Simulation summary

rev-vdW-DF2 predicts that WO2* → WO* + O* on Si-terminated tetragonal WSi2(112) with 16.9 preadsorbed Si atoms/nm² (slab area 1.24 × 10⁻¹⁴ cm² per cell) (remark: the layer has a lower arrangement that the search missed; the surface itself rearranges) has a length of the breaking W-O bond in the transition state of 2.60 Å, a magnitude of the TS imaginary frequency with the slab atoms held fixed of 88 cm⁻¹, a net atomic Bader charges summed over the adsorbate in the transition state of -2.38 e and a ZPE correction to Ea,fwd of -0.01 eV.